First-principles data

Compound; System; Theory; Zero-phonon line for hole capture in charge state 0 [eV]; Relaxation energy for hole capture in charge state 0 [eV]; Mean energy of the phonons coupled to hole capture by a centre of charge 0 [meV]; Lower limit of the Huang-Rhys parameter for hole capture at q = 0; Classical hole capture barrier from the configuration coordinate diagram (initial charge 0) [eV]; Free-to-bound emission linewidth at 300 K (hole capture in charge state 0) [eV]
MgAl₂O₄ spinel; Re on the Al site; r2SCAN with HSE06 band edges; 4.64; 1.17; 82; 14.3; 2.58; 0.76